Calculated properties

Nb₅Pd₄As₄, (110) slab, around 7 Å in thickness / PBEsol / workfunction 4.26 eV
Zr₃PTe₁₄ [P1, #1], distant dopant pair / rVV10 (remark: doubtful: the cells may differ in a second way, such as a distortion that only some of them made, so their differences needn't come from the stated change) / pair interaction energy (negative = attractive) -0.093 eV
Zr₂Pd₉Al [P4/mmm, #123], tantalum-on-zirconium substitution, substitution level 1/4 / r2SCAN / near-Fermi-level density of states (DOS, window half-width ≈ 0.4 eV) 0.147 states/eV per atom
Ag₃MnP₂O₈ [P1̄, #2], neutral phosphorus monovacancy, 42-atom supercell, referenced to the pure elements / r2SCAN (remark: doubtful) / E_form 10.48 eV